Relaxed structures from a DFT study of the etch step (*Ge)(*GeH)2GeH → the surface without it + GeH2(g) (GeH2 leaving, with its neighbour's H) on Ge(110), with one H on each top Ge atom

They can include metastable forms, forms that only their symmetry keeps from distorting, and reference structures, such as a clean host or a free molecule. Many lattices were held, and may come from another functional. Learned potentials proposed many of the starting structures, and made any amorphous part.

A slab (60 Ge and 24 H atoms), relaxed in r2SCAN+rVV10 with the first 24 atoms held:
84
Lattice="11.9997 0 0 0 11.3135 0 0 0 25" pbc="T T F"
H 2 0.518 6
H 6 0.518 6
H 10 0.518 6
H 0 3.724 6
H 4 3.724 6
H 8 3.724 6
H 2 6.175 6
H 6 6.175 6
H 10 6.175 6
H 0 9.381 6
H 4 9.381 6
H 8 9.381 6
Ge 2 1.414 7.253
Ge 6 1.414 7.253
Ge 10 1.414 7.253
Ge 0 2.828 7.253
Ge 4 2.828 7.253
Ge 8 2.828 7.253
Ge 2 7.071 7.253
Ge 6 7.071 7.253
Ge 10 7.071 7.253
Ge 0 8.485 7.253
Ge 4 8.485 7.253
Ge 8 8.485 7.253
Ge 11.984 4.248 9.249
Ge 3.993 4.277 9.199
Ge 1.984 5.659 9.235
Ge 6.018 5.662 9.239
Ge 4.006 9.892 9.232
Ge 2.004 11.304 9.229
Ge 6.014 11.295 9.217
Ge 8.006 4.237 9.251
Ge 9.98 5.685 9.261
Ge 0.013 9.88 9.251
Ge 8.011 9.891 9.255
Ge 10.01 11.308 9.251
Ge 4.008 2.844 11.146
Ge 2.011 1.407 11.218
Ge 5.983 1.418 11.177
Ge 0.011 2.825 11.241
Ge 4.015 8.448 11.207
Ge 10.007 1.41 11.252
Ge 8.002 2.817 11.253
Ge 2.034 7.009 11.273
Ge 6.026 7.061 11.25
Ge 9.979 7.105 11.281
Ge 0.017 8.452 11.253
Ge 7.958 8.58 11.333
Ge 4.154 4.093 13.236
Ge 6.062 5.63 13.243
Ge 3.96 9.868 13.174
Ge 11.941 9.876 13.232
Ge 1.951 11.246 13.177
Ge 9.968 0.035 13.28
Ge 5.737 0.231 13.291
Ge 0.073 4.219 13.255
Ge 8.067 4.224 13.264
Ge 2.116 5.553 13.28
Ge 10.055 5.655 13.259
Ge 7.852 10.089 13.359
Ge 4.559 2.107 14.708
Ge 2.244 1.312 15.154
Ge 0.24 2.77 15.22
Ge 2.036 7.052 15.209
Ge 6.007 7.083 15.204
Ge 9.996 7.127 15.214
Ge 0.031 8.452 15.206
Ge 4.01 8.473 15.175
Ge 7.976 8.519 15.242
Ge 10.161 1.448 15.266
Ge 8.308 3.055 15.406
H 8.844 4.172 16.33
H 2.2 0.397 16.404
H 4.023 9.395 16.421
H 10.123 0.527 16.513
Ge 6.201 2.401 16.462
H 0.263 3.665 16.485
H 2.048 6.191 16.498
H 5.989 6.183 16.468
H 9.971 6.272 16.505
H 0.076 9.356 16.464
H 7.965 9.327 16.566
H 6.351 1.056 17.185
H 5.839 3.469 17.502

A slab (59 Ge and 22 H atoms), relaxed in r2SCAN+rVV10 with the first 24 atoms held:
81
Lattice="11.9997 0 0 0 11.3135 0 0 0 25" pbc="T T F"
H 2 0.518 6
H 6 0.518 6
H 10 0.518 6
H 0 3.724 6
H 4 3.724 6
H 8 3.724 6
H 2 6.175 6
H 6 6.175 6
H 10 6.175 6
H 0 9.381 6
H 4 9.381 6
H 8 9.381 6
Ge 2 1.414 7.253
Ge 6 1.414 7.253
Ge 10 1.414 7.253
Ge 0 2.828 7.253
Ge 4 2.828 7.253
Ge 8 2.828 7.253
Ge 2 7.071 7.253
Ge 6 7.071 7.253
Ge 10 7.071 7.253
Ge 0 8.485 7.253
Ge 4 8.485 7.253
Ge 8 8.485 7.253
Ge 3.991 4.247 9.242
Ge 8.01 4.278 9.2
Ge 5.987 5.661 9.228
Ge 10.02 5.664 9.245
Ge 3.982 9.894 9.244
Ge 8.012 9.894 9.228
Ge 5.992 11.279 9.201
Ge 10.007 11.309 9.239
Ge 0.015 4.246 9.251
Ge 2.009 5.691 9.27
Ge 11.991 9.867 9.27
Ge 1.986 11.31 9.251
Ge 6.013 1.409 11.143
Ge 7.99 2.836 11.144
Ge 2.004 1.416 11.248
Ge 9.991 1.415 11.23
Ge 4.01 2.827 11.235
Ge 11.996 2.827 11.248
Ge 5.987 7.098 11.203
Ge 8.008 8.456 11.202
Ge 9.969 6.991 11.306
Ge 2.024 7.091 11.312
Ge 11.977 8.468 11.312
Ge 4.031 8.569 11.305
Ge 9.983 0.011 13.24
Ge 6.202 0.176 13.239
Ge 7.797 4.069 13.241
Ge 4.015 4.226 13.247
Ge 5.965 5.685 13.174
Ge 8.03 9.871 13.172
Ge 2.045 0.055 13.286
Ge 11.952 4.188 13.285
Ge 9.883 5.508 13.324
Ge 1.971 5.618 13.301
Ge 0.027 9.938 13.302
Ge 4.117 10.051 13.323
Ge 7.002 2.121 14.709
Ge 9.654 1.414 15.237
Ge 4.346 2.823 15.246
Ge 2.022 7.11 15.236
Ge 6.006 7.082 15.175
Ge 9.967 7.05 15.227
Ge 11.98 8.445 15.236
Ge 4.033 8.507 15.224
Ge 7.997 8.479 15.175
Ge 2.122 1.484 15.276
Ge 11.881 2.754 15.272
H 9.747 0.432 16.445
H 6.018 6.16 16.42
H 7.982 9.401 16.421
H 2.117 0.515 16.492
H 11.88 3.721 16.491
H 4.253 3.799 16.45
H 9.95 6.222 16.538
H 2.063 6.251 16.526
H 4.046 9.334 16.535
H 11.94 9.304 16.525

A slab (59 Ge and 22 H atoms), relaxed in r2SCAN+rVV10 with the first 24 atoms held:
81
Lattice="11.9997 0 0 0 11.3135 0 0 0 25" pbc="T T F"
H 2 0.518 6
H 6 0.518 6
H 10 0.518 6
H 0 3.724 6
H 4 3.724 6
H 8 3.724 6
H 2 6.175 6
H 6 6.175 6
H 10 6.175 6
H 0 9.381 6
H 4 9.381 6
H 8 9.381 6
Ge 2 1.414 7.253
Ge 6 1.414 7.253
Ge 10 1.414 7.253
Ge 0 2.828 7.253
Ge 4 2.828 7.253
Ge 8 2.828 7.253
Ge 2 7.071 7.253
Ge 6 7.071 7.253
Ge 10 7.071 7.253
Ge 0 8.485 7.253
Ge 4 8.485 7.253
Ge 8 8.485 7.253
Ge 7.998 4.234 9.246
Ge 3.995 4.27 9.202
Ge 11.987 4.254 9.242
Ge 1.992 5.663 9.238
Ge 6.013 5.663 9.239
Ge 4.007 9.891 9.236
Ge 2.002 11.301 9.231
Ge 6.011 11.299 9.231
Ge 10.011 11.303 9.243
Ge 9.974 5.677 9.256
Ge 0.009 9.872 9.254
Ge 8.007 9.892 9.255
Ge 2.008 1.403 11.217
Ge 5.981 1.418 11.206
Ge 10.006 1.408 11.236
Ge 0.01 2.824 11.225
Ge 4.005 2.842 11.155
Ge 8.003 2.816 11.244
Ge 4.027 8.46 11.22
Ge 2.04 7.019 11.275
Ge 6.025 7.051 11.258
Ge 9.956 7.086 11.278
Ge 0.005 8.43 11.252
Ge 7.951 8.579 11.333
Ge 4.152 4.108 13.235
Ge 0.07 4.23 13.226
Ge 6.093 5.608 13.243
Ge 3.975 9.886 13.194
Ge 11.934 9.852 13.23
Ge 1.941 11.232 13.169
Ge 9.988 0.044 13.264
Ge 8.064 4.133 13.324
Ge 2.116 5.562 13.278
Ge 10.038 5.627 13.259
Ge 5.767 0.257 13.351
Ge 7.88 10.086 13.366
Ge 4.495 2.135 14.723
Ge 2.186 1.307 15.135
Ge 10.081 1.519 15.215
Ge 0.207 2.793 15.182
Ge 2.035 7.051 15.215
Ge 6.01 7.069 15.199
Ge 9.987 7.101 15.21
Ge 0.022 8.435 15.213
Ge 4.015 8.468 15.18
Ge 7.98 8.507 15.242
Ge 8.145 3.05 15.554
H 5.202 2.509 16.045
H 2.146 0.411 16.399
H 10.159 0.573 16.446
H 0.252 3.69 16.446
H 4.029 9.378 16.434
H 2.046 6.19 16.504
H 5.997 6.188 16.474
H 9.932 6.209 16.481
H 0.057 9.341 16.469
H 7.985 9.307 16.57

A slab (59 Ge and 22 H atoms), relaxed in r2SCAN+rVV10 with the first 24 atoms held:
81
Lattice="11.9997 0 0 0 11.3135 0 0 0 25" pbc="T T F"
H 2 0.518 6
H 6 0.518 6
H 10 0.518 6
H 0 3.724 6
H 4 3.724 6
H 8 3.724 6
H 2 6.175 6
H 6 6.175 6
H 10 6.175 6
H 0 9.381 6
H 4 9.381 6
H 8 9.381 6
Ge 2 1.414 7.253
Ge 6 1.414 7.253
Ge 10 1.414 7.253
Ge 0 2.828 7.253
Ge 4 2.828 7.253
Ge 8 2.828 7.253
Ge 2 7.071 7.253
Ge 6 7.071 7.253
Ge 10 7.071 7.253
Ge 0 8.485 7.253
Ge 4 8.485 7.253
Ge 8 8.485 7.253
Ge 8.005 4.246 9.24
Ge 11.984 4.248 9.249
Ge 3.989 4.276 9.203
Ge 1.979 5.664 9.244
Ge 6.01 5.66 9.227
Ge 3.989 9.895 9.228
Ge 8.018 9.894 9.244
Ge 1.994 11.311 9.239
Ge 6.008 11.28 9.204
Ge 10.015 11.309 9.249
Ge 9.988 5.689 9.266
Ge 0.011 9.868 9.268
Ge 5.988 1.407 11.15
Ge 4.012 2.836 11.148
Ge 2.008 1.418 11.23
Ge 9.996 1.417 11.243
Ge 0.002 2.829 11.245
Ge 7.991 2.827 11.23
Ge 6.008 7.097 11.202
Ge 3.988 8.457 11.2
Ge 2.029 6.99 11.305
Ge 9.975 7.091 11.305
Ge 0.022 8.467 11.306
Ge 7.966 8.566 11.302
Ge 2.015 0.011 13.236
Ge 5.798 0.174 13.247
Ge 4.205 4.065 13.248
Ge 7.987 4.23 13.238
Ge 6.034 5.684 13.173
Ge 3.968 9.871 13.169
Ge 9.953 0.055 13.277
Ge 0.048 4.189 13.281
Ge 2.119 5.506 13.322
Ge 10.031 5.621 13.293
Ge 11.97 9.937 13.293
Ge 7.884 10.05 13.32
Ge 4.998 2.118 14.723
Ge 2.34 1.409 15.239
Ge 7.659 2.83 15.236
Ge 2.033 7.05 15.223
Ge 5.996 7.082 15.17
Ge 9.982 7.112 15.226
Ge 0.022 8.447 15.228
Ge 4.005 8.476 15.168
Ge 7.97 8.507 15.221
Ge 9.877 1.488 15.261
Ge 0.119 2.754 15.265
H 2.236 0.43 16.446
H 7.766 3.804 16.44
H 5.98 6.161 16.416
H 4.018 9.399 16.412
H 9.878 0.521 16.477
H 0.116 3.718 16.484
H 2.043 6.222 16.533
H 9.944 6.251 16.514
H 0.06 9.309 16.515
H 7.959 9.333 16.532

A slab (59 Ge and 22 H atoms), relaxed in r2SCAN+rVV10 with the first 24 atoms held:
81
Lattice="11.9997 0 0 0 11.3135 0 0 0 25" pbc="T T F"
H 2 0.518 6
H 6 0.518 6
H 10 0.518 6
H 0 3.724 6
H 4 3.724 6
H 8 3.724 6
H 2 6.175 6
H 6 6.175 6
H 10 6.175 6
H 0 9.381 6
H 4 9.381 6
H 8 9.381 6
Ge 2 1.414 7.253
Ge 6 1.414 7.253
Ge 10 1.414 7.253
Ge 0 2.828 7.253
Ge 4 2.828 7.253
Ge 8 2.828 7.253
Ge 2 7.071 7.253
Ge 6 7.071 7.253
Ge 10 7.071 7.253
Ge 0 8.485 7.253
Ge 4 8.485 7.253
Ge 8 8.485 7.253
Ge 3.997 4.241 9.24
Ge 0.011 4.257 9.245
Ge 8.003 4.268 9.204
Ge 5.986 5.662 9.236
Ge 10.002 5.665 9.24
Ge 7.992 9.89 9.237
Ge 1.989 11.301 9.241
Ge 5.99 11.299 9.233
Ge 9.998 11.3 9.228
Ge 2.025 5.683 9.257
Ge 3.993 9.892 9.254
Ge 11.99 9.873 9.253
Ge 1.997 1.411 11.232
Ge 6.014 1.42 11.209
Ge 9.994 1.404 11.212
Ge 3.998 2.821 11.237
Ge 7.994 2.838 11.156
Ge 11.992 2.825 11.227
Ge 11.994 8.426 11.241
Ge 7.963 8.468 11.23
Ge 5.971 7.044 11.257
Ge 9.954 7.026 11.276
Ge 2.042 7.086 11.283
Ge 4.05 8.577 11.329
Ge 7.857 4.116 13.231
Ge 11.929 4.23 13.229
Ge 5.899 5.593 13.242
Ge 0.052 9.844 13.212
Ge 8.003 9.903 13.206
Ge 10.055 11.228 13.157
Ge 2 0.037 13.256
Ge 3.915 4.13 13.335
Ge 1.964 5.623 13.256
Ge 9.89 5.567 13.272
Ge 6.201 0.3 13.383
Ge 4.111 10.081 13.362
Ge 7.576 2.156 14.743
Ge 9.853 1.298 15.124
Ge 1.893 1.501 15.233
Ge 4.164 2.488 15.197
Ge 11.809 2.787 15.182
Ge 2.012 7.103 15.202
Ge 5.985 7.066 15.191
Ge 9.963 7.057 15.207
Ge 11.977 8.439 15.204
Ge 4.021 8.51 15.241
Ge 7.978 8.468 15.181
H 6.882 2.486 16.075
H 9.881 0.392 16.382
H 1.817 0.504 16.424
H 7.961 9.365 16.445
H 11.749 3.67 16.455
H 2.076 6.227 16.482
H 5.989 6.185 16.468
H 9.941 6.198 16.498
H 11.946 9.348 16.457
H 4.019 9.318 16.564
